crystal, case, functional, CBM depth below vacuum [eV]
argyrodite Li₆O(PO₄)Br, "(110) surface, terminated by 2 Li over O, from the bulk band edges", r²SCAN, 0.00